Compound & System & Theory & Remark & Result \\
\hline
zinc substituting for boron next to an adsorbed hydrogen atom in suspended monolayer h-BN & - & hybrid DFT (HSE06) & the conduction band edge is a weakly bound state; such values missed their lab check & (1+/0) charge transition level below the CBM 6.14 eV; (0/1-) charge transition level below the CBM 1.44 eV; (1-/2-) charge transition level below the CBM -0.51 eV \\
clean (110)-oriented GaAs surface & reaction H2O(g) → OH* + H* (dissociative adsorption; OH goes to the Ga atom and H to the As atom) at two top atoms that face each other across a trough (bare Ga and bare As), 1.35 nm² cell & ωB97M-V//r2SCAN+rVV10 & not checked against measurements & adsorption energy prior to reaction, negative for binding -0.93 eV; ΔE$_{rxn}$ from the separated reactants to the product -0.17 eV \\
single Sb adatom at a type-A step edge (square microfacet) of Ag(111) & - & transition-state theory on RPBE with r2SCAN+rVV10's prefactor & the same calculation in r2SCAN+rVV10 missed its lab check on barriers & single-path rate of adatom descent at the step via the hopping mechanism at 25 °C 98 s⁻¹; single-path rate of adatom descent at the step via the hopping mechanism at 100 °C 11000 s⁻¹; single-path rate of adatom descent at the step via the hopping mechanism at 250 °C 2.3e+06 s⁻¹; single-path rate of adatom descent at the step via the hopping mechanism at 400 °C 4.5e+07 s⁻¹ \\
hydrogen-passivated Si$_{0.5}$Ge$_{0.5}$(100)-2×1 surface with a single H bonded to every dimer atom & etch step (*Ge)2(*SiH)Ge• + IF5(g) → (*Ge)2(*SiH)GeF + IF4(g) (the dangling bond taking F from IF5), 1.22 nm² cell & RPBE//r2SCAN+rVV10 & not checked against measurements; one random arrangement of the alloy; other bonds change too & reaction energy from separated reactants to separated products -1.07 eV; adsorbed product complex energy with respect to the isolated reactants -2.13 eV; E$_{des}$ of the gaseous product 1.06 eV \\